initially unpassivated, dimerized silicon (100) in the buckled p(2×2) structure, after taking up 0.8 HBr per nm² by adsorption, in-plane supercell area: 1.18 nm2 by r²SCAN+rVV10 -> Q_Bader (mean) of added H bound to 1 Si -0.66 e, average H–Si distance for added H with 1 bonded Si neighbours 1.490 Å
amorphous mixed oxide of indium, gallium and zinc in the atomic proportions 1:1:4, Zn atom (bonded to 4 O; 3.43 Å from the defect) at an O vacancy (charge 0; the missing O was bonded to 1 In, 1 Ga and 1 Zn; nearest metals In at 1.1 Å, Zn at 1.8 Å, Ga at 2.9 Å, Zn at 3.1 Å and Zn at 3.3 Å) by r²SCAN (remark: not checked against measurements; a learned potential made the glass; with the core hole its sign may differ) -> initial-state Zn 1s binding energy relative to the average for zinc in the defect-free film -0.04 eV, initial-state chemical shift of the Zn 1s XPS binding energy from the same atom's defect-free value -0.09 eV
Ge (Fd-3m, #227), P substituting for Ge at an extrinsic stacking fault (ESF) on (111), net charge +1, measured from its energy on the bulk site by r²SCAN (VASP) (remark: not checked against measurements) -> relative energy of the site with local cubic stacking at a distance of 1.2 Å from the middle of the fault -0.017 eV, E_seg (hexagonal stacking, 2.0 Å from the fault midplane) -0.018 eV, E_seg (hexagonal stacking, 4.5 Å from the fault midplane) -0.012 eV, relative energy of the site with local cubic stacking at a distance of 5.3 Å from the middle of the fault -0.018 eV, relative energy of the site with local cubic stacking at a distance of 8.6 Å from the middle of the fault -0.003 eV
low-density amorphous InGaZnO4 (4.75 g/cm³), 24 Zn atoms, quenched, defect-free, sample ID 5 by r²SCAN (remark: such values missed their lab check; a learned potential made the glass) -> all-site mean magnitude of C_Q (eQV_zz/h) for ⁶⁷Zn 24.1 MHz, mean absolute value of C_Q (e²qQ/h) for ⁶⁷Zn in the 23 ZnO4 polyhedra 23.0 MHz